First-principles data

Pd4Ni3 intermetallic (R-3m), FM by PW91 => magnetization M 0.5 μB per atom
ZrVN2Cl (F222) by GGA-PBEsol => magnetization M 0.0 μB per atom
VHf3CN3 (Amm2) by GGA-PBE => magnetization M 0.1 μB per atom
CoCO3 (R-3c), +1.5% uniaxial strain along [0001] by r²SCAN => magnetization M 0.0 μB per atom